Calculated properties

formula  case  functional  remark  result
decomposition of surface-bound CHNH to surface-bound CNH and hydrogen adatom on W(110)  -  r2SCAN+rVV10//rev-vdW-DF2  the same calculation in rev-vdW-DF2 missed its lab check  E_TS − E_IS, with the adsorbed reactant as initial state 1.28 eV
reaction Ni(acac)2* → Ni(CH3C(O)CC(CH3)O)(acac)* + H* on Al/Ni-terminated NiAl(110) precovered with 2.4 CH3 per nm²  1.64 nm² cell, acac: acetylacetonate  optB88-vdW//rev-vdW-DF2  the same calculation in rev-vdW-DF2 missed its lab check on clean surfaces' barriers  E_TS − E_IS, with the adsorbed reactant as initial state 2.10 eV; change in apparent activation energy relative to the clean surface, both measured from the gas phase 0.10 eV
decomposition of surface-bound CHOH to surface-bound COH and hydrogen adatom on Rh(111)  -  r2SCAN+rVV10//rev-vdW-DF2  the same calculation in rev-vdW-DF2 missed its lab check; the slab's lower magnetic state isn't used; the top lies below the separated reactants or products  E_TS − E_IS, with the adsorbed reactant as initial state -0.04 eV
cyclo[CH(O)CH2CH2CHCHCH]* → chd* + O* on Mo(110)  chd: 1,3-cyclohexadiene  rev-vdW-DF2  this method missed its lab check  E_TS − E_IS, with the adsorbed reactant as initial state 0.36 eV
*HN(CH3)2 → *N(CH3)2 + *H on Mo5Si3(110) (Si-terminated)  -  optB88-vdW//rev-vdW-DF2  the same calculation in rev-vdW-DF2 missed its lab check  E_TS − E_IS, with the adsorbed reactant as initial state 0.86 eV; E_a,app (from the gas-phase reactant) -0.28 eV
Al(CH3CH(CH2)CH3)2(Cp)* → Al(CH3CH(CH2)CH3)(Cp)* + CH3CH(CH2)CH3* on the Al/Co-terminated CoAl(110) surface  -  optB88-vdW//rev-vdW-DF2  the same calculation in rev-vdW-DF2 missed its lab check  E_TS − E_IS, with the adsorbed reactant as initial state 0.41 eV; E_a,app (from the gas-phase reactant) -2.39 eV
dissociation of adsorbed CH2C into CHC* and H* on Si-terminated t-MoSi2(112) (tetragonal)  -  rev-vdW-DF2  this method missed its lab check; the surface itself rearranges  E_TS − E_IS, with the adsorbed reactant as initial state 1.50 eV
reaction PhEt* → cyclo[C(CHCH3)CHCHCHCHCH]* + H* on Ru(0001)  PhEt: ethylbenzene  rev-vdW-DF2  this method missed its lab check  E_TS − E_IS, with the adsorbed reactant as initial state 0.17 eV; E_a,app (from the gas-phase reactant) -2.45 eV